Computed values

orthorhombic CaNiGa2 (Cmcm, #63) was studied in r²SCAN, where its elastic constant C44 equals 33.8 GPa, its elastic constant C55 equals 66.8 GPa and its elastic constant C66 equals 31.2 GPa. TmCuS2 (Pnma) was studied in r²SCAN, where its elastic constant C11 equals 119 GPa, its elastic constant C12 equals 49.6 GPa, its elastic constant C13 equals 63.2 GPa, its elastic constant C22 equals 142 GPa, its elastic constant C23 equals 51.7 GPa and its elastic constant C33 equals 144 GPa. Within r²SCAN, tetragonal Pd9Ag2Au (P4/mmm, #123) is found to have an elastic constant C11 of 199 GPa, an elastic constant C12 of 143 GPa, an elastic constant C13 of 146 GPa, an elastic constant C33 of 201 GPa, an elastic constant C44 of 74.9 GPa and an elastic constant C66 of 72.5 GPa. Ti2Ni2IrCuAl2 (P-4m2) was studied in r²SCAN, where its elastic constant C11 equals 300 GPa, its elastic constant C12 equals 76.8 GPa, its elastic constant C13 equals 178 GPa, its elastic constant C33 equals 201 GPa, its elastic constant C44 equals 107 GPa and its elastic constant C66 equals 21.2 GPa. orthorhombic Pt2TiIn (Pmmn, #59) was studied in r²SCAN, where its elastic constant C11 equals 284 GPa, its elastic constant C12 equals 106 GPa, its elastic constant C13 equals 153 GPa, its elastic constant C22 equals 349 GPa, its elastic constant C23 equals 115 GPa and its elastic constant C33 equals 290 GPa. Ni3Bi2Se2 (C2/m) was studied in r²SCAN, where its elastic constant C46 equals 8.4 GPa. Within r2SCAN+rVV10, BaAg2GeTe3S (P1) is found to have an elastic constant C45 of 2.6 GPa, an elastic constant C46 of -0.7 GPa and an elastic constant C56 of -2.9 GPa. fergusonite erbium niobate was studied in r²SCAN, where its elastic constant C11 equals 250 GPa, its elastic constant C12 equals 83.9 GPa, its elastic constant C13 equals 169 GPa, its elastic constant C22 equals 249 GPa, its elastic constant C23 equals 90.9 GPa and its elastic constant C33 equals 288 GPa. tetragonal La4NiZn3 (P4/mmm, #123) was studied in r²SCAN, where its elastic constant C11 equals 77.8 GPa, its elastic constant C12 equals 39.7 GPa, its elastic constant C13 equals 40.8 GPa, its elastic constant C33 equals 77.3 GPa, its elastic constant C44 equals 6.5 GPa and its elastic constant C66 equals 30.3 GPa. Ca2Pd3Ag (R-3m) was studied in r²SCAN, where its elastic constant C11 equals 149 GPa, its elastic constant C12 equals 65.6 GPa, its elastic constant C13 equals 63.6 GPa, its elastic constant C33 equals 159 GPa, its elastic constant C44 equals 31.7 GPa and its elastic constant C14 equals 9.8 GPa. Within r2SCAN+rVV10, monoclinic InGaSe3 (Cc, #9) is found to have an elastic constant C44 of 13.2 GPa, an elastic constant C55 of 20.9 GPa, an elastic constant C66 of 19.4 GPa, an elastic constant C15 of 9.2 GPa, an elastic constant C25 of -6.5 GPa and an elastic constant C35 of 4.3 GPa. Within r²SCAN, cubic MgRhPtIn (F-43m, #216) (remark: elastically unstable) is found to have an elastic constant C11 of 96.3 GPa, an elastic constant C12 of 186 GPa and an elastic constant C44 of 89.7 GPa. monoclinic Gd(SO4)Cl (P2_1/c, #14) was studied in r²SCAN, where its elastic constant C44 equals 31.2 GPa, its elastic constant C55 equals 21.1 GPa, its elastic constant C66 equals 24.5 GPa, its elastic constant C15 equals 2.4 GPa, its elastic constant C25 equals -6.0 GPa and its elastic constant C35 equals -16.2 GPa. monoclinic KFe4HC13O13 (Cc, #9) was studied in r2SCAN+rVV10, where its elastic constant C44 equals 8.3 GPa, its elastic constant C55 equals 9.2 GPa, its elastic constant C66 equals 4.8 GPa, its elastic constant C15 equals 0.5 GPa, its elastic constant C25 equals -0.3 GPa and its elastic constant C35 equals 0.7 GPa. Within r²SCAN, La12GaSi5 (Immm) is found to have an elastic constant C44 of 26.1 GPa, an elastic constant C55 of 19.7 GPa and an elastic constant C66 of 19.5 GPa. orthorhombic Mo2RhIr5 (Amm2, #38) was studied in r²SCAN, where its elastic constant C44 equals 205 GPa, its elastic constant C55 equals 163 GPa and its elastic constant C66 equals 169 GPa. Ca8Fe5W3O24 (P-1) was studied in r2SCAN+U, where its elastic constant C44 equals 94.4 GPa, its elastic constant C55 equals 94.5 GPa, its elastic constant C66 equals 71.9 GPa, its elastic constant C14 equals 1.5 GPa, its elastic constant C15 equals 2.3 GPa and its elastic constant C16 equals 0.4 GPa. Within r²SCAN, orthorhombic Hf5CoAs3 (Pnma, #62) is found to have an elastic constant C44 of 109 GPa, an elastic constant C55 of 85.2 GPa and an elastic constant C66 of 98.4 GPa. Within r²SCAN, monoclinic Ti2Pd4Zn3 (C2/m, #12) is found to have an elastic constant C11 of 246 GPa, an elastic constant C12 of 146 GPa, an elastic constant C13 of 105 GPa, an elastic constant C22 of 192 GPa, an elastic constant C23 of 147 GPa and an elastic constant C33 of 213 GPa. CaCr3O(PO4)3 (P21/m) was studied in r2SCAN+U, where its elastic constant C46 equals 0.8 GPa. Zn2(BO3)(OH) (P21) was studied in r²SCAN, where its elastic constant C46 equals 24.9 GPa. Within r²SCAN, monoclinic KCO2N3 (P2_1/c, #14) is found to have an elastic constant C44 of 9.0 GPa, an elastic constant C55 of 11.8 GPa, an elastic constant C66 of 10.4 GPa, an elastic constant C15 of 5.7 GPa, an elastic constant C25 of -1.9 GPa and an elastic constant C35 of 3.0 GPa. LaSiBO5 stillwellite (P3_1, #144) was studied in r²SCAN, where its elastic constant C11 equals 222 GPa, its elastic constant C12 equals 76.4 GPa, its elastic constant C13 equals 123 GPa, its elastic constant C33 equals 274 GPa, its elastic constant C44 equals 70.2 GPa and its elastic constant C14 equals -3.8 GPa. Within r2SCAN+rVV10, InSbSe (Cm) is found to have an elastic constant C11 of 26.6 GPa, an elastic constant C12 of 10.4 GPa, an elastic constant C13 of 12.7 GPa, an elastic constant C22 of 66.8 GPa, an elastic constant C23 of 15.1 GPa and an elastic constant C33 of 37.0 GPa.